formula	space group	functional	remark	result
Ce2Tc	No. 62	r2SCAN	the magnetic order is undecided	largest atomic moment 0.63 μB; magnetisation 0.16 T; size of the spin polarisation at Fermi level 76 %; lead of parallel spins over the best other order 3 meV per magnetic atom
Ag4O3	No. 141	HSE06	-	largest atomic moment 0.43 μB; magnetisation 0.00 T; lead of parallel spins over the best other order -43 meV per magnetic atom
lacunar spinel AlMo4S8	No. 216	PBEsol	-	largest atomic moment 0.15 μB; magnetisation 0.05 T; size of the spin polarisation at Fermi level 59 %; lead of parallel spins over the best other order 4 meV per magnetic atom
K5NaNi5(P2O7)4	No. 1	r²SCAN+U	the magnetic order is undecided	largest atomic moment 1.73 μB; magnetisation 0.04 T; lead of parallel spins over the best other order -1 meV per magnetic atom
Sc4Mg3Fe	No. 123	r2SCAN	the magnetic order is undecided	largest atomic moment 2.25 μB; magnetisation 0.05 T; size of the spin polarisation at Fermi level 9 %; lead of parallel spins over the best other order 0.0 meV per magnetic atom
Ca2MnAs2	Ibam	r²SCAN+rVV10	-	largest atomic moment 3.85 μB; magnetisation 0.00 T; lead of parallel spins over the best other order -290 meV per magnetic atom
MnPtAsO6	P-31c	r2SCAN	-	largest atomic moment 3.39 μB; magnetisation 0.51 T; lead of parallel spins over the best other order 8 meV per magnetic atom
La3Os2O10	No. 12	r2SCAN	-	largest atomic moment 0.67 μB; magnetisation 0.00 T; lead of parallel spins over the best other order -3 meV per magnetic atom
NiRhTeO6	P42nm	r²SCAN+U	the magnetic order is undecided	largest atomic moment 1.71 μB; magnetisation 0.36 T; lead of parallel spins over the best other order 2 meV per magnetic atom
KO3	No. 140	r²SCAN+U	-	largest atomic moment 0.30 μB; magnetisation 0.00 T; lead of parallel spins over the best other order -2 meV per magnetic atom
LiY3Ga	No. 63	r2SCAN	-	largest atomic moment 0.27 μB; magnetisation 0.00 T; size of the spin polarisation at Fermi level 0.00 %; lead of parallel spins over the best other order -35 meV per magnetic atom
FeCo7	No. 229	r2SCAN	-	largest atomic moment 2.99 μB; magnetisation 2.15 T; size of the spin polarisation at Fermi level 68 %; lead of parallel spins over the best other order 187 meV per magnetic atom
VO2	No. 5	r²SCAN+U	-	largest atomic moment 0.84 μB; magnetisation 0.34 T; lead of parallel spins over the best other order 3 meV per magnetic atom
AlTi2O5	No. 12	HSE06	the magnetic order is undecided	largest atomic moment 0.63 μB; magnetisation 0.00 T
USe2Br2	No. 2	r²SCAN+rVV10	-	largest atomic moment 2.03 μB; magnetisation 0.00 T; lead of parallel spins over the best other order -2 meV per magnetic atom
Zr6PdZn	Pm-3	r2SCAN	the magnetic order is undecided	largest atomic moment 0.06 μB; magnetisation 0.05 T; size of the spin polarisation at Fermi level 2 %; lead of parallel spins over the best other order 0.0 meV per magnetic atom